First-principles data

DFT-r2SCAN gives a (130) slab of samarium titanium nitride SmTi₄N₆ (space group Cmcm) a surface formation energy of 1.29 J m-2.

DFT-r2SCAN gives a (102) slab of MnFe₂Co₃ intermetallic (space group P4/mmm) a surface formation energy of 2.79 J m-2.

r²SCAN+D4 gives a (010) slab of SbAs₃Te₆ (space group Cm) (remark: perhaps lowered by a distortion) a surface formation energy of 0.36 J m-2.

DFT-r2SCAN predicts that a (101) slab of strontium thorium oxide Sr₂ThO₄ (space group Pbam) has a surface formation energy of 0.99 J m-2.

DFT-r2SCAN gives a (0001) slab of ordered Hf₀.₅Ti₀.₅B₂ (space group P6/mmm) a surface formation energy of 4.13 J m-2.

DFT-r2SCAN gives a (101̄0) slab of LaAu₂Zn₃ intermetallic (space group P6/mmm) a surface formation energy of 1.05 J m-2.

r²SCAN+rVV10 predicts that a (102̄) slab of alpha-strontium aluminate has a surface formation energy of 1.58 J m-2.

r²SCAN+rVV10 predicts that the (01-15) surface of In3Te2 (space group R-3m) has a surface formation energy of 0.36 J m-2.

DFT-r2SCAN predicts that a (100) slab of calcium palladium germanide Ca₅Pd₆Ge₆ (space group Im3̄m) has a surface formation energy of 1.16 J m-2.

DFT-r2SCAN gives the (010) surface of Sc7Ru2Te2 (space group Imm2) a surface formation energy of 0.74 J m-2.

DFT-r2SCAN predicts that the (010) surface of Tb3P2S (space group Immm) has a surface formation energy of 0.81 J m-2.

r²SCAN+rVV10 gives a (121) slab of niobium copper silicide Nb₂CuSi₂ (space group Immm) a surface formation energy of 2.03 J m-2.

DFT-r2SCAN predicts that a (112̄1) slab of strontium gold germanide Sr₂Au₆Ge₃ (space group P6̄2m) has a surface formation energy of 0.76 J m-2.

DFT-r2SCAN predicts that a (100) slab of manganese gallium silicide Mn₅Ga₂Si (space group Cmcm) has a surface formation energy of 1.63 J m-2.

r²SCAN+rVV10 predicts that the (131) surface of Cs3LuI6 (space group C2) has a surface formation energy of 0.16 J m-2.

DFT-r2SCAN predicts that a (21̄1̄3) slab of bismuth magnesium oxide BiMgO₃ (space group R3) (remark: may be polar) has a surface formation energy of 0.66 J m-2.